DFT results

When Zr₃CN₂ [Immm, orthorhombic] (uniaxial [001] strain of +1%) is calculated with PBEsol, the lattice constant a is 3.234 angstrom, the length of lattice vector b is 4.575 angstrom, the lattice constant c is 9.833 angstrom, the density is 7.162 g/cm3, the mean nearest-neighbour distance is 2.288 angstrom and the minimum first-shell distance around N is 2.288 angstrom. When GaAl2P3 [Cc] (+1.2% biaxial strain in the (010) plane) is calculated with PBE, the mean atomic volume is 21.2 Å³/atom. We ran PBEsol on In₆PAs₃Sb₂ [P3m1, trigonal] (-1.2% isotropic strain within the (0001) plane) and found that its calculated E_gap is 0.00 eV. When ordered PbGe₂.₅Si₂.₅ [P3m1, trigonal] is calculated with r2SCAN, the DOS within ~0.4 eV of EF is 0.098 states/eV per atom. We ran PBEsol on Li₂AuAsTe₄ [P4̄2m, tetragonal] (-2.4% isotropic strain within the (110) plane) and found that its DOS within ~0.2 eV of EF is 0.432 states/eV per atom, its energy relative to the unstrained structure is 3.312 meV/atom and its average in-plane normal stress (+ tensile, − compressive) is -0.624 GPa. When CdZn2Te3 [C2221] (+0.75% biaxial strain in the (100) plane) is calculated with PBE, the calculated E_gap is 0.81 eV. When Bi₃Sb₅ [R3m, rhombohedral] (+1.5% isotropic strain within the (0001) plane) is calculated with MACE-MPA-0+D3(BJ) (machine-learned potential), the energy relative to the unstrained structure is 2.068 meV/atom and the average in-plane normal stress (+ tensile, − compressive) is 0.687 GPa. When TeTiO₄ [Cmmm, orthorhombic] is calculated with LDA+U, the electron effective mass m* is 0.45 m₀. We ran PBE0@PBE on Li₇AuO₄ [R3̄m, rhombohedral] (pressurized to 4 GPa) and found that its calculated E_gap is 4.79 eV. We ran PBEsol on NiCoHfSi₂ [I4̄m2, tetragonal] and found that its mean atomic volume is 13.2 Å³/atom. When NbTi₂HfSi₈ [Amm2, orthorhombic] is calculated with LDA (remark: doubtful: it includes the strain energy of another functional's geometry), the formation energy is -0.62 eV/atom. We ran PBE+D3(BJ) on ordered BiSbSe₁.₅Te₁.₅ [Cm, monoclinic] (-3% isotropic strain within the (001) plane) and found that its mean atomic volume is 28.9 Å³/atom. We ran r2SCAN on Tl₃AsO₃ [R3m, rhombohedral] and found that its electron effective mass m* is 0.60 m₀. When W2TiMoSe8 [Pmm2] (-1% biaxial strain in the (010) plane) is calculated with GFN1-xTB (tight binding) (remark: doubtful: the cell isn't fully relaxed), the DOS within ~0.4 eV of EF is 0.399 states/eV per atom, the energy relative to the unstrained structure is 5.304 meV/atom and the average in-plane normal stress (+ tensile, − compressive) is -2.055 GPa. When Al₃YLu₂O₉ [Cmmm, orthorhombic] is calculated with PBE, the electron effective mass m* is 0.47 m₀. When Ti2GeO [Cmmm] is calculated with TPSS, the DOS within ~0.2 eV of EF is 0.350 states/eV per atom and the avg. Fermi velocity vF is 3.483 10⁵ m/s.